SnCoNa2O4 (C2/m) by PBE → largest local magnetic moment (spin contribution) 2.491 μ_B
Ge2Sn6PO15 (Pmm2) by PBE → largest local magnetic moment (spin contribution) 0.348 μ_B
CrSiTe3, sheet by rSCAN → largest local magnetic moment (spin contribution) 3.319 μ_B
GaS, Ga_S (q = 0) defect in a sheet, 36-atom cell by r2SCAN+rVV10 → largest local magnetic moment (spin contribution) 0.176 μ_B
NaLiMnTa3O8 (R3m) by r²SCAN → largest local magnetic moment (spin contribution) 4.281 μ_B
Sn2CoMnO6 (R3) by PBE+U (remark: not the ground state) → largest local magnetic moment (spin contribution) 4.522 μ_B
Na3Sb (Cmcm), V_Sb (q = 0) defect, under -1.2% of biaxial strain in the (11-20) plane, 32-atom cell by PBE0 → largest local magnetic moment (spin contribution) 0.015 μ_B
TaVO4 (I-4m2) by AM05 → largest local magnetic moment (spin contribution) 1.756 μ_B
BaC2N2S2 (C2/c), V_C (q = 0) defect, 28-atom cell by r²SCAN (remark: doubtful) → largest local magnetic moment (spin contribution) 0.740 μ_B
ilmenite NiTiO3 (R-3), (0001) surface, 4.6 Å film by PBEsol+U → largest local magnetic moment (spin contribution) 1.692 μ_B
rutile VO2(001) surface, 7.0 Å film by PBE+U → largest local magnetic moment (spin contribution) 1.229 μ_B
ordered SnSe0.5Te0.5 (R-3m), V_Te (q = 0) defect, 28-atom cell by HSE06 → largest local magnetic moment (spin contribution) 0.000 μ_B
Ti2NbVO8 (P1), Zr substituting for Ti (site 2 of 2), 1 in 6 by revPBE → largest local magnetic moment (spin contribution) 1.532 μ_B
NbMoTaVO8 (Cmm2) by PBE → largest local magnetic moment (spin contribution) 1.802 μ_B
GeSi2N4 (Pm), neutral Si vacancy (site 4 of 4), 28-atom cell by PBEsol (remark: doubtful) → largest local magnetic moment (spin contribution) 0.650 μ_B
VTiO3 (R3c) by PBEsol → largest local magnetic moment (spin contribution) 2.077 μ_B